Simulation summary

According to r2SCAN meta-GGA, V substituting for W in W2B in I4/mcm (1 in 16) has an a-axis lattice constant of 5.548 Å, a c-axis length of 4.740 Å, a ⟨d⟩ from the doped site to its 15 NNs of 2.734 Å and a ΔV_atom/V_atom of -0.869 %.

According to PW91, tetragonal NiFeLi₂O₄ in I4̄m2 has a net magnetization of 0.4 Bohr magnetons per atom.